Computed values

- CrFe₂Ru in I4/mmm: DFT-PBEsol (remark: doubtful) formation energy per atom 0.07 eV atom⁻¹
- Sc₂Pt₃Pd₃ in Pmmm: SevenNet-l3i5 (machine-learned potential) formation energy per atom -0.97 eV atom⁻¹
- TiRh3 in P63/mmc: DFT-r2SCAN formation energy per atom -0.65 eV atom⁻¹
- LiNbFeSn in F-43m: DFT-r2SCAN formation energy per atom -0.12 eV atom⁻¹
- Y₄Te₃S₄ in C2/m: DFT (LDA) (remark: doubtful: it includes the strain energy of another functional's geometry) formation energy per atom -1.80 eV atom⁻¹
- Na₈SF₆ in R3̄: PET-MAD-S 1.6+D3(BJ) (machine-learned potential) formation energy per atom -2.56 eV atom⁻¹
- Sr2Pd2GeSi in P4mm: vdW-DF2 (remark: doubtful: it includes the strain energy of another functional's geometry) formation energy per atom -0.53 eV atom⁻¹
- Au₃Cu in Pmmn: DFT-PBEsol formation energy per atom -0.01 eV atom⁻¹; vs measured: Au3Cu (phase not stated): formation enthalpy = -0.0417 eV/atom (298 K)
- Y₃Co₇Ni₂ in R3̄m: DFT-HSE06 (remark: doubtful) formation energy per atom -0.23 eV atom⁻¹
- Sr₂ZnO₃ in P3̄m1: DFT-PBEsol formation energy per atom -2.24 eV atom⁻¹
- ordered GaSb₀.₂₅As₀.₇₅ in P6₃mc: DFT-PBEsol formation energy per atom -0.23 eV atom⁻¹
- LaV₂B₂ in I4/mmm: RPA@r2SCAN formation energy per atom -0.17 eV atom⁻¹